Formula, Space group, System, Method, Remark, Result
bare bixbyite In2O3(111), -, "recoil ejection of O from the surface, T = 0 K, cell area A = 1.78 nm², E_recoil = 7.58 eV, outward and ⊥ surface, O bound to 4 substrate In atoms, height −1.36 Å relative to the topmost atom, single trajectory", r²SCAN molecular dynamics, -, ΔE_pot at 5.68 fs 0.37 eV; ΔE_pot at 11.63 fs 1.42 eV; ΔE_pot at 17.13 fs 2.79 eV; ΔE_pot at 25.12 fs 4.51 eV; ΔE_pot at 35.67 fs 5.48 eV; ΔE_pot at 48.65 fs 5.96 eV
monoclinic ZrO2, P21/c, "Si on Zr's site next to a vacancy of O, charge -1, spin 1/2, on the O site with 3 Zr at a mean 2.09 Å, about C1 symmetry, nucleus: Zr with 6 O at 2.03 to 2.31 Å and 1 Si at 2.77 Å, 2.77 Å from the atom with the most spin", hybrid DFT (HSE06), the isotropic part is numerically unsure by about 3 MHz; the isotropic part lacks core polarization, ⁹¹Zr principal hyperfine coupling constant of smallest magnitude -4.87 MHz; intermediate-magnitude principal value of the ⁹¹Zr hyperfine tensor 5.29 MHz; largest-magnitude principal value of the ⁹¹Zr hyperfine tensor -29.8 MHz
bare (001) surface of monoclinic HfO2, -, "surface Hf atom (bonded to 6 O; 0.8 Å below the adsorbate-free surface's top heavy atom) beside intact adsorbed SiMe3(NHSiMe3), adsorption density 0.95 nm⁻²", HSE06 ΔSCF on r²SCAN+rVV10 geometries, "its lab check passed, but had no case like this; the surface is metastable, as it has a lower form; at best metastable, as a reacted form is lower; a bond of the surface opens; less sure for a transition metal in a compound", Hf 4f7/2 relative binding energy (substrate line set to zero) -0.26 eV
wet-etch step in which aqueous H2O2 breaks the Ge-O bond of the GeO2 cluster model Ge(OGeH3)2(OH)-OGeH3 while keeping its own O-O bond, -, "associative pathway, 3 additional explicit waters, etchant concentration 1 mol/L", r²SCAN-D4/SMD//B3LYP-D4, "this method missed its lab check; in ωB97M-V/SMD it lies below a neighboring minimum, so is no barrier from that side", "relative Gibbs free energy of TS1 (Ge-O bond forming and 2 H transfers, 25 °C, separated reactants set to zero) 40.3 kJ mol⁻¹; Gibbs free energy change from the isolated reactants to the second transition state (hydrogen transfer) at 25 °C 41.3 kJ mol⁻¹"